First-principles data

DFT (r2SCAN) predicts that Hf₆Tl₂O in Fm3̄m has a mass per unit volume of 14.11 g/cm3 and an E_coh of 5.59 eV per atom.
DFT (PBEsol) gives Y₃SnB in Pm3̄m an enthalpy of formation of -0.54 eV per atom.
r2SCAN+rVV10 predicts that Tl2InGaTe4 in P4/nbm (temperature: 300) has a c-axis phonon thermal conductivity κph at T = 300 K (Boltzmann transport equation, r²SCAN meta-GGA) of 0.75 W/m·K.
DFT (r2SCAN) predicts that BaAu₂SnTe₄ in P4̄2₁c has an ε∞ (r2SCAN) of 8.59.
HSEsol predicts that CsCuZnTiSe₄ in P2 has an enthalpy of formation of -1.07 eV per atom.
DFT (r2SCAN) predicts that Ni₂AlSi₃ in R3m has a mass per unit volume of 4.78 g/cm3, a ΔE vs. competing phases of -15 meV per atom, an E_coh of 4.96 eV per atom and a density of states at the Fermi energy of 0.16 per eV per atom.
DFT (r2SCAN) gives MnCo2 in I4/mmm a mass per unit volume of 8.13 g/cm3, a ΔE vs. competing phases of 13 meV per atom, an E_coh of 4.35 eV per atom and a density of states at the Fermi energy of 0.34 per eV per atom.
DFT (r2SCAN) gives CdInPS in P3m1 (temperature: 300) a c-axis phonon thermal conductivity κph at T = 300 K (Boltzmann transport equation, r²SCAN meta-GGA) of 19.22 W/m·K.
DFT (r2SCAN) predicts that Ca₄ScN₃ in R3̄m has a difference in reflectivity between polarization directions at a wavelength of 633 nm of 15 points, a mean imaginary relative permittivity ε″ due to interband transitions in the 800–2500 nm range of 0.1, a mean absorption cross section per unit volume of a small sphere in water at wavelengths from 700 to 1350 nm of 14.2 μm² per μm³ and a mean absorption cross section per unit volume of a small sphere in water at wavelengths from 400 to 700 nm of 7.8 μm² per μm³.
r2SCAN+rVV10 gives the (3 3 1) surface plane of LiAgTe in F4̄3m a surface energy σ of 0.41 J m⁻².
an optimally tuned hybrid (PBE-based, with a spin-orbit correction) predicts that chalcopyrite MgSnAs₂ in I4̄2d has a min. direct gap minus Eg (optimally tuned hybrid DFT) of 0.00 eV.
DFT (r2SCAN) predicts that CaPr₂YZn₂ in P4/mmm (remark: 4f moments left out) has a net magnetic moment μ of 0.00 μ_B/atom.
r2SCAN+rVV10 gives RbNaNb₂Se₄ in P6₃/mmc a volume of 21.9 A^3/atom.
DFT (r2SCAN) predicts that the (3 3 1) surface plane of V₃W in Fm3̄m has a surface energy σ of 2.87 J m⁻².
DFT (r2SCAN) gives the (112) surface of YAc3Be4O10 in P1 a surface energy σ of 1.25 J m⁻².
r2SCAN with spin-orbit coupling gives PbPdO₂ in Pccm a signed inversion gap at the r2SCAN level (positive if normal, negative if inverted) of 0.46 eV.
DFT (r2SCAN) gives the (0 0 1) surface plane of Li₂MgTa₂Nb₂O₈ in P2/m (remark: may be polar) a surface energy σ of 1.89 J m⁻².
rev-vdW-DF2 gives Ge₃As₂Te₃ in R3m a mass per unit volume of 5.99 g/cm3 and a ΔE vs. competing phases of 34 meV per atom.
hybrid DFT (HSE06) gives CaLa(O₂)₂F in Pnma a theoretical minimum direct energy gap of 5.08 eV.
DFT (r2SCAN) gives K₂AgAlSbAs in C2/m a net magnetic moment μ of 0.00 μ_B/atom.
DFT (r2SCAN) predicts that Mg2Hf(CN2)N2 in P-3m1 (remark: without LO-TO splitting) has a top zone-centre optical mode of 2224 1/cm.
DFT (r2SCAN) gives InGaO₃ II (temperature: 300) a max. principal κL (300 K, BTE, r2SCAN) of 24.59 W/m·K, a mean κ_lat at 300 K with no phonon–isotope scattering (r2SCAN phonon BTE) of 23.85 W/m·K, a relative weight of four-phonon processes in the scattering of heat-conducting phonons at 300 K (r2SCAN Boltzmann transport) of 3.8 %, a Λ50 at 300 K (phonon BTE, r2SCAN) of 114.7 nm, an aa component of the lattice thermal conductivity tensor at 300 K (BTE with r2SCAN force constants) of 24.59 W/m·K and a lattice thermal conductivity along the b axis at 300 K (BTE, r2SCAN) of 24.59 W/m·K.
DFT (r2SCAN) gives NaRuO₃ in Pnma a net magnetic moment μ of 0.00 μ_B/atom.
G0W0 with spin-orbit coupling predicts that zinc blende Ge₀.₅Si₀.₅ in F4̄3m has a theoretical bandgap energy of 1.16 eV. In the lab, Ge0.5Si0.5 (alloy, amorphous) shows an optical gap of 1.45 eV (film, hydrogenated a-Si,Ge:H, about 50 at.% Ge, glow discharge, Tauc plot).